{"compound": "orthorhombic ordered SrBa1.5Ca0.5NSb", "space_group": "Fmmm, no. 69", "method": "r2SCAN+D3(BJ)-ATM", "energy of mixing ΔE_mix (reference states: SrCa2NSb and SrBa2NSb, both in space group P4/mmm) [meV per atom]": 20.29}